| formula | symmetry | system | method | remark | highest Γ-point phonon frequency [cm^-1] |
|---|---|---|---|---|---|
| cesium dibromoiodide | P63/mmc, no. 194 | - | WC | without LO-TO splitting | 208 |
| C2As2F12N2Te4 | P21/c, no. 14 | at 4 GPa | rVV10 | without LO-TO splitting | 2287 |
| Bi2S2Se | R3m, no. 160 | - | r2SCAN+D3(BJ) | without LO-TO splitting | 257 |
| Au2SiSe2S | Cmc21, no. 36 | - | MACE-MPA-0 (machine-learned potential) | doubtful: it relaxed to a cell whose proportions differ from the given one's by over 8%; without LO-TO splitting | 445 |